Simulation summary

r2SCAN+rVV10 predicts that SrGeSeS in Pmc2_1 has a Brillouin figure (n⁷p²/ρv)_max of 35732 10⁻⁹ m² s/kg, an orientation-averaged dn/dp of 45.37 10⁻³ per GPa, a maximum stress-optic constant C of 106.58 per TPa and a maximum M2 (longitudinal acoustic mode) of 570.84 10⁻¹⁵ s³/kg.
DD-r2SCANH with spin-orbit coupling predicts that cubic perovskite LiBaF3 has a difference between the lowest direct and fundamental band gaps (E_dir − Eg) in DD-r2SCANH of 0.00 eV.
phonons at Γ and the response to a field (r2SCAN+rVV10) predicts that ordered Sn0.5Ge0.5Te in R3m (temperature: 600, bands: hse06, carriers: holes, doping: 19) has a static dielectric constant used in AMSET of 160.6 and an effective POP energy of 17 meV.
r2SCAN predicts that Cs2BeF4 in Pnma has a volume per atom of 19.1 Å3/atom.
r2SCAN gives KSn2 in P-3m1 a net magnetization of 0.00 μB/atom.
r2SCAN+rVV10 predicts that HNO3 in Cmc2_1 has a ΔEf of -0.48 eV/atom.
r2SCAN+rVV10 gives NiCr2S4 in C2/m an effective mass of electrons of 1.57 mₑ.
r2SCAN, of the electrons alone, at long wavelengths predicts that NaMgF3 in R3c has a refractive index of 1.374 and a birefringence magnitude of 0.001. As measured, NaMgF3 (neighborite, Pnma) has a refractive index of 1.364 (at 589 nm, mean, nearly isotropic) and a size of the birefringence of 0.003 (at 589 nm).
r2SCAN, from the Fermi surface predicts that SrNiIn4 in Cmcm has a ⟨ħω_p⟩ of 4.90 eV.
HSE06 gives CdCN2 in R-3m a theoretical VBM–CBM gap of 3.59 eV.
r2SCAN+rVV10 predicts that AcAlI in P-3m1 has a ΔEf of -1.10 eV/atom.
PBEsol predicts that Ti2SnC MAX phase in P63/mmc has a phonon-limited TCR at room temperature of 0.42 % per K.